Q: What does r2SCAN+rVV10 give for Ti adatom defect on a suspended 1T-SnSe2 monolayer (remark: depends on the cell's size; the same atoms are lower as another defect; not checked against measurements)?
A: The binding energy of the free neutral atom to the sheet (positive if bound) is 5.68 eV.

Task: estimate the r2SCAN+rVV10 result for intralayer Zr interstitial in free-standing monolayer 1T-ZrS2 (remark: depends on the cell's size; a carrier spreads over the cell; the same atoms are lower as another defect; not checked against measurements).
Answer: binding energy of the free neutral atom to the sheet (positive if bound) 5.05 eV

Q: What does r2SCAN+rVV10 give for bismuth adatom on free-standing monolayer hexagonal BN (remark: not checked against measurements)?
A: The binding energy of the free neutral atom to the sheet (positive if bound) is 0.18 eV.

Q: What does rev-vdW-DF2 give for an adatom of Li on free-standing monolayer InSe (remark: depends on the cell's size; not checked against measurements)?
A: The binding energy of the free neutral atom to the sheet (positive if bound) is 2.13 eV.

Q: What does HSE give for In adatom defect on a suspended 1T-SnS2 monolayer (remark: depends on the cell's size; not checked against measurements)?
A: The binding energy of the free neutral atom to the sheet (positive if bound) is 1.95 eV.

Task: estimate the r2SCAN+rVV10 result for an adatom of Sn on free-standing monolayer 2H-MoS2 (remark: not checked against measurements).
Answer: binding energy of the free neutral atom to the sheet (positive if bound) 1.19 eV

Task: estimate the r2SCAN+rVV10 result for an adatom of Sn on free-standing monolayer SnO (remark: not checked against measurements).
Answer: binding energy of the free neutral atom to the sheet (positive if bound) 1.48 eV

Task: estimate the rev-vdW-DF2 result for isolated bromine adatom on an unsupported 2H-WSe2 monolayer (remark: not checked against measurements).
Answer: binding energy of the free neutral atom to the sheet (positive if bound) 0.93 eV